First-principles data

[PBEsol] cubic niobium(II) oxide (No. 221), tantalum replacing niobium, substitution level 1/12: density of states within about 0.4 eV of the Fermi level = 0.387 states/eV per atom